Computed values

Crystal & Symmetry & Theory & Wavenumber of the lowest-lying optical phonon at the Brillouin zone centre (negative if imaginary) [cm^-1] & Mean clamped-ion dielectric constant & Zero-frequency electronic refractive index (directional average) \\
\hline
Ba2SrMgS4 & #65 & r²SCAN & -125.9 & 4.593 & 2.143 \\